Simulation summary

[rVV10] alpha-RuI3 (R-3, No. 148): E_f = -0.5 eV per atom [experimental value: RuI3 (phase not stated): formation enthalpy -65.7 kJ/mol (298 K)]
[LAK] Li4RhAg3 (R-3m, No. 166) (remark: doubtful: it includes the strain energy of another functional's geometry): E_f = -0.1 eV per atom
[r2SCAN] TiCr2Co9 (P4/mmm, No. 123) (remark: doubtful: a missing or small moment may come from starting with too little spin, or none): E_f = 0.2 eV per atom
[MACE-MPA-0 (machine-learned potential)] RbCN (Pmmn): E_f = -0.3 eV per atom [experimental value: RbCN (Fm-3m): formation enthalpy -117 kJ/mol (298.15 K)]
[r²SCAN+SOC] Ba6Zn2AgIn3 (Immm, No. 71) (remark: doubtful: it includes the strain energy of another functional's geometry): E_f = -0.3 eV per atom
[r2SCAN] Zn3CdGe4As6Sb2 (P1, No. 1): E_f = -0.1 eV per atom
[rVV10] C5H8Cl8Ta2O5 (P21/c): E_f = -1.1 eV per atom
[HSE06] Ca2TaIr4Si3 (P-4m2): E_f = -0.9 eV per atom
[r2SCAN] Sr3FeBi2O9 (P-3m1, No. 164): E_f = -2.0 eV per atom
[SOGGA] Co3Ga2Sn2 (R-3m) (remark: doubtful: it includes the strain energy of another functional's geometry): E_f = -0.2 eV per atom
[PET-OMAD-S (machine-learned potential)] Al2In4N3As3 (Amm2) (remark: doubtful: it includes the strain energy of another functional's geometry): E_f = 0.1 eV per atom
[BEEF-vdW] Co4Pd4PtRu4 (I4/m) (remark: doubtful: it includes the strain energy of another functional's geometry): E_f = 0.2 eV per atom
[r2SCAN] GeSi5 (R32, No. 155): E_f = 0.0 eV per atom
[PET-OMat-S (machine-learned potential)] CrCu2 (I4/mmm, No. 139): E_f = 0.3 eV per atom
[PBEsol] YFe2Sn2 (I4/mmm): E_f = -0.2 eV per atom
[RPA@PBEsol] VRh3 (Pm-3m, No. 221) (remark: doubtful: it includes the strain energy of another functional's geometry): E_f = -0.4 eV per atom
[rev-vdW-DF2] InB2N2Sb (P3m1, No. 156): E_f = 0.4 eV per atom
[PET-MAD-S 1.6 (machine-learned potential)] ordered Ba0.5Sr0.5F (R-3m, No. 166): E_f = -3.1 eV per atom
[TPSS] SrTiP2O8 (C2/c, No. 15) (remark: doubtful: it includes the strain energy of another functional's geometry): E_f = -2.7 eV per atom
[MACE-MPA-0 (machine-learned potential)] Nb2VCr2N5 (R3m, No. 160): E_f = -0.8 eV per atom
[PET-OMat-S (machine-learned potential)] HgPb2ZnSeTe3 (Pmm2, No. 25): E_f = -0.3 eV per atom
[r²SCAN+rVV10] Pt3SSe2Te3 (P3m1): E_f = -0.4 eV per atom
[r2SCAN] Pd5Al2 (C2/c, No. 15): E_f = -0.7 eV per atom
[SevenNet-l3i5 (machine-learned potential)] MgPb3S4 (R-3m, No. 166): E_f = -0.7 eV per atom
[HSE06] ordered Al0.4Ga0.6As (Imm2, No. 44): E_f = -0.5 eV per atom
[LDA] CTe2 (Pnma, No. 62) (remark: doubtful: it includes the strain energy of another functional's geometry): E_f = 1.4 eV per atom
[rVV10] W2TiS6 (P-6m2): E_f = -1.0 eV per atom
[r2SCAN] CaNi2GeSi (P4/nmm, No. 129): E_f = -0.6 eV per atom
[TM] Cr2S2ClI (Pmm2, No. 25) (remark: doubtful: it includes the strain energy of another functional's geometry): E_f = -0.9 eV per atom
[SCAN] WTeO6 (P6/mmm) (remark: doubtful: it includes the strain energy of another functional's geometry): E_f = -1.6 eV per atom
[HSE06] Ba2Ca2SbBiSe (I4mm, No. 107): E_f = -1.4 eV per atom
[TM] TiSn2S4Se2 (P-3m1) (remark: doubtful: it includes the strain energy of another functional's geometry): E_f = -0.8 eV per atom